1. InSbSe3, ultrathin sheet: MACE-MPA-0 (machine-learned potential) lowest optical phonon at the zone centre (negative if imaginary) 13.66 cm⁻¹
2. Hf2ZrCN2 (space group Imm2, #44): PET-OMat-S (machine-learned potential) lowest optical phonon at the zone centre (negative if imaginary) 126.1 cm⁻¹
3. La2TiGaO6 (space group P4/mmm, #123): MACE-MPA-0 (machine-learned potential) lowest optical phonon at the zone centre (negative if imaginary) 38.58 cm⁻¹
4. half-Heusler NiTiSb, constrained to the NiMnSb lattice: PET-OMat-S (machine-learned potential) lowest optical phonon at the zone centre (negative if imaginary) 210.4 cm⁻¹
5. MoAl2 (space group P4/mmm, #123), +0.75% isotropic strain within the (001) plane: DFT (PBE) lowest optical phonon at the zone centre (negative if imaginary) 154.4 cm⁻¹
6. Cu3In2GaO6 (space group P-3m1, #164): MACE-MPA-0 (machine-learned potential) lowest optical phonon at the zone centre (negative if imaginary) 31.86 cm⁻¹
7. Cd2PI (space group R3m, #160), +1.5% isotropic strain within the (0001) plane: DFT (PBEsol) lowest optical phonon at the zone centre (negative if imaginary) 33.62 cm⁻¹
8. beta-Sn3N4 (space group P63/m): DFT (PBE) lowest optical phonon at the zone centre (negative if imaginary) 56.77 cm⁻¹
9. Ta2NbAl9 (space group C2/m, #12): MACE-MPA-0 (machine-learned potential) lowest optical phonon at the zone centre (negative if imaginary) 109.2 cm⁻¹
10. LiRuPb2 (space group Fm-3m, #225): DFT (PBEsol) lowest optical phonon at the zone centre (negative if imaginary) 99.62 cm⁻¹
11. In2GaAl2Sb5 (space group R3m, #160): PET-MAD-S 1.6 (machine-learned potential) lowest optical phonon at the zone centre (negative if imaginary) 28.17 cm⁻¹
12. TlAuBi2 (space group P4/mmm, #123): SevenNet-0 (machine-learned potential) (remark: doubtful: it relaxed to a cell whose proportions differ from the given one's by over 8%) lowest optical phonon at the zone centre (negative if imaginary) -52.76 cm⁻¹